Cd2Al8Sb2AsP5Se2 (Pm)
functional: r2SCAN+D3(BJ)
remark: doubtful: it includes the strain energy of another functional's geometry
mixing energy relative to CdAl4SbAs3Se and CdAl4SbP3Se in the Pm structure: -0.161 meV atom⁻¹